Calculated properties

rev-vdW-DF2 gives a neutral Ta-on-Sb antisite in Ti2TaSb (P42/mmc) (32-atom cell, from the pure elements) (remark: doubtful: it includes the strain energy of another functional's geometry) a defect formation enthalpy ΔHf of 0.27 eV. HSE06 hybrid DFT gives a neutral oxygen vacancy defect (site 1 of 6) in Nb1 O10 Ta2 V1 (Amm2) (supercell size: 28 atoms, reference: pure elements) a defect formation enthalpy ΔHf of 3.05 eV. r2SCAN+D4 predicts that a neutral Cs vacancy (14-fold site) in Cs5CuBi2 (R-3m) (32-atom cell, from the pure elements) has a defect formation enthalpy ΔHf of 0.76 eV. PET-MAD-S 1.6 (machine-learned potential) predicts that a neutral aluminum-on-platinum antisite in Al2 Mg1 Pd1 Pt2 Zr3 (Cm) (supercell size: 27 atoms, reference: pure elements) has a defect formation enthalpy ΔHf of 1.96 eV. PET-OMAD-S (machine-learned potential) predicts that a neutral tungsten-on-niobium antisite in Nb1 W7 (R-3m) (32-atom host supercell, Nb-rich regime) has a defect formation enthalpy ΔHf of 0.16 eV. PET-OMat-S (machine-learned potential) gives a neutral Hf vacancy (site 2 of 2) in Hf2ZrVSe8 (P2/m) (24-atom cell, from the pure elements) (remark: doubtful: it includes the strain energy of another functional's geometry) a defect formation enthalpy ΔHf of 6.77 eV. DFT-LDA predicts that a neutral aluminum-on-indium antisite (site 2 of 6) in Al1 In3 N1 P3 (Cm) (supercell size: 48 atoms, reference: pure elements) (remark: doubtful: it includes the strain energy of another functional's geometry) has a defect formation enthalpy ΔHf of -0.94 eV. BEEF-vdW predicts that a neutral niobium-on-iron antisite in Fe2 Nb1 (Fd-3m) (24-atom host supercell, Fe-rich regime) (remark: doubtful: it includes the strain energy of another functional's geometry) has a defect formation enthalpy ΔHf of 0.85 eV.